Computed values

Q³ α-cristobalite SiO$_2$(101) surface (4.9 SiOH nm⁻²), band of the Si-O stretch of OH bonded to Si (the lower in wavenumber of 2 such; 2 modes per cell) at the reacting site after the step O-SiMe3* + Sn(NMe2)4 → O-Sn(NMe2)3* + SiMe3(NMe2) (earlier: SiMe3(NMe2) binds at O-H and loses NMe2 as HNMe2), A$_{cell}$ = 1.6 nm² by GGA-PBEsol (remark: not checked against measurements; the product may have lower forms) -> infrared intensity per cell for polarization perpendicular to the surface 45 km/mol